Within r2SCAN+D4, Cu2GaBTe4 (space group I-4) is found to have a calculated energy gap of 1.02 eV. Sn₈S₃SeTe₄ (space group R3̄m) was studied in r2SCANh (remark: doubtful: the run may have ended in a false, metastable or unconverged electronic or spin state), where its calculated energy gap equals 0.27 eV.